DFT results

| compound | space group | system | theory | remark | result |
|---|---|---|---|---|---|
| monoclinic MgSbTe2Br | C2/m | - | DFT (r2SCAN) | - | E_form -0.76 eV per atom |
| tetragonal Co3PdNi2 | P4/mmm | (1 1 0)-oriented surface, 7.1 Å thick | PET-OMat-S (machine-learned potential) | - | specific surface energy 2.08 J/m^2 |
| trigonal Mg3Cd3STe5 | P3m1 | In(Cd) (next to 3 S and 1 Te), substituted fraction x = 1/12 | DFT (r2SCAN) | doubtful: the moment doesn't fit the electron count, so bands are partly filled on this k-mesh | net magnetic moment of the simulation cell (spin only) 0.556 Bohr magnetons; maximum spin magnetic moment on a single atom 0.136 Bohr magnetons |
| chalcopyrite ZnSiAs2 | I-42d | Sn substituting for Si, 1 in 8 | TASK | - | absorption edge at α = 10 μm⁻¹ 2.732 eV; 589 nm reflectivity 29.99 %; RI at 589 nm 3.421; extinction coefficient at 589 nm 0.013; RI at 193 nm 1.839; extinction coefficient at 193 nm 2.592 |
| monoclinic Ta3Si5C8 | Pm | neutral V(Ta) (site 2 of 3), 32-site supercell | hybrid DFT (HSE06) | - | N(E) within ~0.4 eV of E_F 0.148 states/eV per atom |
| Y5NiSe4 | I4/m | S substituting for Se, 1 in 12 | DFT (r2SCAN) | - | N(E) within ~0.4 eV of E_F 0.595 states/eV per atom |
| monoclinic Ag4CuIn | Cm | neutral V(In) (12-fold site), 36-site supercell | OFR2 | - | N(E) within ~0.4 eV of E_F 0.291 states/eV per atom |
| BaY3Ru | - | (001)-cut slab, ~13 Å thick, indexed on the ordered crystal's axes, outermost Ba replaced by Sr | DFT (PBEsol) | - | magnetic moment 0.08 μB/atom |